Computed values

Pb2ZrTiO6 in No. 99 by PBEsol → mean atomic volume 13.4 A^3/atom
Sb2Se2Te, 2D sheet, +0.8% biaxial strain in its plane by SevenNet-0 (machine-learned potential) → strain energy 0.684 meV atom⁻¹, average in-plane stress (tensile positive) 0.459 N/m
ZnSiO3 in Cm by GW (G₀W₀@PBE) → calculated minimum direct energy gap 3.124 eV
Sr2TiRuO6 in P4/mmm, at 1.5 GPa by r2SCAN → DOS within ~0.2 eV of E_F 0.133 states/eV per atom, degree of spin polarisation around E_F -86.59 %, maximum atom-resolved spin moment 1.423 μB
ZnCdPbO3 in No. 99, at 3 GPa by LDA → DOS within ~0.4 eV of E_F 0.071 states/eV per atom
CuBiTe2 in No. 156 by PBE → mean atomic volume 34.4 A^3/atom
HfSSe in R3m by rev-vdW-DF2 → a-axis lattice constant 3.579 angstrom, unit cell dimension c 18.95 angstrom, mass per unit volume 6.862 g cm⁻³, ⟨d_NN⟩ 2.605 angstrom
MnFe3 in No. 25, -1.6% biaxial strain in the (010) plane by PBEsol → longest Mn bond length in the first coordination shell 2.413 angstrom, strain perpendicular to the (010) plane 0.768 %